First-principles data

According to HSE, an antimony atom occupying a nitrogen lattice site in β-silicon nitride (P6_3/m) (most stable configuration of each charge state) (remark: not checked against measurements) has a ΔE^f (q = 0, hydrostatic, ΔV/V0 = -1.5%) of 368 meV, a ΔE^f (q = 0, hydrostatic, ΔV/V0 = +1.5%) of -373 meV, a change in defect formation energy at -2% biaxial strain in the (001) plane for charge state 0 of 709 meV, a change in defect formation energy at +2% biaxial strain in the (001) plane for charge state 0 of -761 meV, a formation enthalpy change of the defect in charge state 0 with uniaxial loading along [100] to -1% strain, preferred orientation of -105 meV and a formation enthalpy change of the defect in charge state 0 with uniaxial loading along [100] to +1% strain, preferred orientation of -285 meV. At the rev-vdW-DF2 on r2SCAN+rVV10 geometries level, the reaction Si-N + NH3 → Si-NH2 + H-N of one molecule with one Si-N bond in amorphous Si4O5N2 network (N bound to 3 Si is displaced from Si with 1 O and 3 N ligands, at a single representative 1.71 Å bond forming Si–N–Si angles of 113° and 119°) (remark: not checked against measurements; a learned potential made the glass; other bonds change too) shows an E(pre-reaction complex) − E(empty glass) − E(free molecule) of -0.49 eV. According to harmonic transition-state theory on r2SCAN+rVV10//rev-vdW-DF2, the surface reaction SiI2CH2CHCH2(a) → CH2CHCH2(a) + SiI2(a) on Si-terminated MnP-structured RhSi(011) (axes b < a < c) (remark: the same calculation in rev-vdW-DF2 missed its lab check on barriers; the barrier may be far too high, as the path may not begin at the reactant's lowest pose) has a decadic logarithm of the forward rate coefficient in s⁻¹ at 200 °C of 5.8, a decadic logarithm of the forward rate coefficient in s⁻¹ at 300 °C of 7.3, a decadic logarithm of the forward rate coefficient in s⁻¹ at 400 °C of 8.3 and a log10 kb (s⁻¹ per site, unit coverages) at 300 °C of 5.3. According to ωB97M-V//ωB97X-D3(BJ), dissociative electron ionisation of isolated W(CO)2(NH3) (products: W(CO)2, NH3⁺, 2 e⁻) (remark: not checked against measurements) has a thermodynamic threshold energy at 0 K of 11.61 eV. According to LAK on r2SCAN geometries, a Ga atom (bonded to 5 O at 1.91 to 2.09 Å) in amorphous Ga2O3 (defect-free, quenched sample 1) (remark: such values missed their lab check; a learned potential made the glass) has a nuclear quadrupole coupling constant C_Q of ⁷¹Ga of -19.0 MHz. According to LAK on r2SCAN geometries, a Zn atom (neighbours O at 1.94, 1.95 and 1.99 Å; nearest metal Zn at 2.85 Å; 1.87 Å from the defect) at an O vacancy (charge +1; the missing O was bonded to 1 In, 1 Ga and 2 Zn; nearest metals Zn at 1.9 Å, Zn at 1.9 Å, In at 2.2 Å, Ga at 2.9 Å and Ga at 3.6 Å) in amorphous phase of In-Ga-Zn-O with 1:1:2 cation stoichiometry (remark: a learned potential made the glass; it may ionize in a larger cell; this form is never the stable one in HSE06) has a site-projected s spin magnetisation (PAW sphere) of 0.039 electrons, a p spin population ρp inside the atom's PAW sphere of 0.041 electrons and a d-projected spin population within the atomic PAW sphere of 0.007 electrons. At the r²SCAN level, an O atom (bonded to 2 In and 1 Ga; 3.36 Å from the defect) (the higher in shift of 2 such) at interstitial H (charge +1; as a hydroxyl; nearest metals Zn at 2.4 Å, Zn at 2.4 Å, In at 2.5 Å, Ga at 2.6 Å and Ga at 2.9 Å) in amorphous InGaZnO4 generated with a cooling rate of 3 K/ps (remark: not checked against measurements; a learned potential made the glass; includes a lasting rearrangement of the glass; without the cell's charged background, about 0.2 eV higher per unit of positive charge; with the core hole its sign may differ) shows an initial-state O 1s core-level binding energy shift relative to the O average in the defect-free film of -0.32 eV and an O 1s binding energy shift in the initial-state approximation, relative to the same atom without the defect of 0.03 eV. At the harmonic transition-state theory on r2SCAN+rVV10//rev-vdW-DF2 level, CH3CH(C)CH3* dissociation to CH3C(C)CH3* + H* on the NiAl(110) surface exposing both Al and Ni (remark: the same calculation in rev-vdW-DF2 missed its lab check on barriers) shows a decadic logarithm of the forward rate coefficient in s⁻¹ at 200 °C of 7.1, a decadic logarithm of the forward rate coefficient in s⁻¹ at 300 °C of 8.2, a decadic logarithm of the forward rate coefficient in s⁻¹ at 400 °C of 9.0 and a log10 kb (s⁻¹ per site, unit coverages) at 300 °C of 5.7. According to GGA-PBEsol, ZrO2:Y,Ce (P21/c monoclinic), Y on 12.5% and Ce on 6.25% of cation sites, compensating vacancies on 3.12% of O sites (fully relaxed, single Zr26Y4Ce2O62 SQS) (remark: not checked against measurements; the polar phase is strongly distorted) has a ΔE relative to the polar Pca2_1 phase of -8.2 meV per formula unit. At the transition-state theory on r2SCAN+rVV10 level, the reaction Hthd → C11H19O2* + H* (in which further bonds part too; Hthd = 2,2,6,6-tetramethyl-3,5-heptanedione (enol)) on bare tungsten(110) (surface cell area 1.48 nm², p = 10 Pa) (remark: this method missed its lab check on sticking probabilities; other bonds change too) shows a decadic logarithm of the reverse reaction rate constant, k in s⁻¹, at 250 °C of 1.9. According to r2SCAN+rVV10, MoO2Cl2 adsorbed on a full inhibitor layer of aniline (bound by aniline → aniline*; 1.8 per nm²), less one molecule per cell, on bare platinum(111) (lateral cell area: 1.67 nm²) has a closest approach of the molecule's O to any surface Pt atom of 2.19 Å, a closest approach of the molecule's Cl to any surface Pt atom of 2.37 Å, a closest approach of the molecule's Mo to any surface Pt atom of 2.50 Å, a height of the precursor Mo atom above the topmost heavy atom of the undisturbed layer of -0.4 Å and a sum of the Bader net atomic charges over the adsorbed molecule of -0.52 e. According to rev-vdW-DF2, an ordered monolayer of the alcohol C8H18O (R-OH → RO* + ½ H2, R = octyl) on (0001) face of bare cobalt (packing density 3.81 molecules/nm², 1 per supercell) (remark: this kind of calculation missed its lab check; such changes were mostly too negative) has a change in work function after coating (Δφ) of -1.85 eV. According to r2SCAN + a Boltzmann size-effect model, D019 Ir3Mo ((0001) single crystal, in-plane transport perpendicular to [11-20], fully diffuse surface scattering (p = 0)) (remark: not checked against measurements; its bulk resistivity comes from a calculation that missed its lab check) has a line resistivity at 295 K (5 nm CD, aspect ratio 1) of 30.5 uOhm cm, a line resistivity at 295 K (10 nm CD, aspect ratio 1) of 22.9 uOhm cm and a line resistivity at 295 K (20 nm CD, aspect ratio 1) of 18.8 uOhm cm. At the B2GP-PLYP-D3(BJ)//ωB97X-D3(BJ) level, the gas-phase dissociative ionization e⁻ + Si(OMe)3(OtBu) → Si(OMe)2(OtBu) + OCH3⁺ (rearranged) + 2 e⁻ (remark: not checked against measurements) shows a thermodynamic threshold energy at 0 K of 12.50 eV. At the GGA-PBEsol level, randomly placed Si atoms on Zr sites in ZrN (Fm-3m) (12.0 per 100 lattice sites, or 24% of the Zr sites) (remark: the lattice partly rebuilt itself on relaxing) shows a closest Si···Si contact of 2.60 Å, a shortest Si–Zr distance of 2.70 Å, a shortest Si–N distance of 1.73 Å, a closest Zr···Zr contact of 2.91 Å, a shortest Zr–N distance of 2.10 Å and a closest N···N contact of 2.54 Å. At the GGA-PBEsol level, the band of the Si-O stretch of OH bonded to Si (mixed with the motion of the slab's own bonds; the higher in wavenumber of 2 such; one mode per cell) at the reacting site before the step O-H* + Si(nPr)Cl3 → O-Si(nPr)Cl2* + HCl on a-SiO2 terminated by OH at an areal density of 4.1 nm⁻² (lateral cell size 1.5 nm²) (remark: not checked against measurements; one small patch, and a learned potential made the glass) shows an out-of-plane IR intensity per cell of 52 km/mol. At the HSE06-D3(BJ)//r2SCAN+rVV10 level, the reaction O-H* + Hf(NEtMe)4 → O-Hf(NEtMe)3* + HNEtMe (Hf(NEtMe)4 = tetrakis(ethylmethylamido)hafnium) at a full inhibitor layer of butanethiol (bound by BuSH + OH* → C4H9S* + H2O; 3.3 per nm²) on a-HfO2 with an OH site density of 6.7 sites/nm² (lateral cell area: 1.19 nm²) (remark: not checked against measurements; a surface atom is drawn up, over an unknown barrier; one patch of a glass that a learned potential made; the separated products may be too high) shows a ΔE_rxn (separated reactants → separated products) of -0.45 eV. At the HSE level, interstitial N in wurtzite GaN (P63mc) (charge +2, spin 1/2, about C1 symmetry, nucleus: N with 1 N at 1.18 Å and 2 Ga at 2.05 Å, part of the defect, 1.18 Å from the atom with the most spin) shows a smallest-magnitude principal value of the ¹⁴N hyperfine tensor of -14.7 MHz, a nitrogen-14 hyperfine interaction tensor eigenvalue with the middle absolute value of -18.1 MHz, a principal ¹⁴N hyperfine coupling constant of largest magnitude of 32.4 MHz and a core polarisation term of the ¹⁴N isotropic HFCC of -14.1 MHz. According to HSE, interstitial Sn in wurtzite ZnO (P63mc) (in the lowest form on its migration path) (remark: a rival form or path lies close; not checked against measurements) has a relaxation volume ΔV_rel of the +2 charge state, Fermi energy at the valence band edge of 28.4 Å³ and a defect relaxation volume in charge state +2 at EF = E_CBM of 33.6 Å³. According to r2SCAN with spin–orbit coupling, Al5Mo (R-3c) (remark: not checked against measurements) has a total Fermi surface area, summed over both spins of 14.3 Å⁻², an average carrier speed at the Fermi level of 6.87 ×10⁵ m/s and a DOS at EF of 0.239 states/(eV atom). According to scalar-relativistic r2SCAN, the copper–platinum neutral-atom pair in isolation (lowest-lying state found, central collision (b = 0), energy in the centre-of-mass frame) (remark: not checked against measurements) has a r_min(E = 300 eV) of 0.876 Å, a r_min(E = 1000 eV) of 0.658 Å and a r_min(E = 3000 eV) of 0.4849 Å. According to r2SCAN+rVV10, the band of the Si-H stretch of SiH bonded to Ge and two Si (one mode per cell) at the reacting site after the step Cl* + H* → HCl(g) (at two bonded surface atoms (Ge-Cl and Ge-H)) on Si(110) with adsorbed H covering the rest of the surface (lateral cell size 1.3 nm²) (remark: the product may have lower forms) has a band position (harmonic approximation) of 2129 cm^-1, an anharmonicity-corrected wavenumber (Morse model) of 2048 cm^-1 and a harmonic band position after H → D exchange of 1531 cm^-1. According to harmonic transition-state theory on optB88-vdW//rev-vdW-DF2, CNH(ads) → CN(ads) + H(ads) on the Ru(0001) surface (remark: the same calculation in rev-vdW-DF2 missed its lab check on barriers) has a decadic logarithm of the forward rate coefficient in s⁻¹ at 200 °C of 5.4, a decadic logarithm of the forward rate coefficient in s⁻¹ at 300 °C of 6.8, a decadic logarithm of the forward rate coefficient in s⁻¹ at 400 °C of 7.9 and a log10 kb (s⁻¹ per site, unit coverages) at 300 °C of 4.0. According to ωB97X-D3(BJ), gaseous Si(O)H⁻ (singlet, anion of: hydridooxosilicon) has a harmonic frequency 1 of 3 (lowest to highest) of 815 cm^-1, a harmonic frequency 2 of 3 (lowest to highest) of 1094 cm^-1 and a harmonic frequency 3 of 3 (lowest to highest) of 1548 cm^-1.